Calculated properties

| Formula | System | Theory | Remark | Energy of the initial state relative to the neutral dangling bond alone, H2 in the gas and an electron at the conduction edge of Si [eV] |
|---|---|---|---|---|
| Si dangling-bond defect with one Si-O and two Si-Si back bonds near the interface between the HfO$_{2}$/SiO$_{2}$ gate dielectric and Si(001) (model 2) | 0.5 Å into the Si from interface 1, the upper (001) face of Si against SiO2, total charge -1, reaction: Si-H + H in a bond of the channel → bare Si + H2 | r2SCAN | one path at one site in one model; the bonds that change differ from those named; an end point may not be fully relaxed; the reactants have a lower arrangement; the same calculation in HSE06 missed its lab check | -0.05 |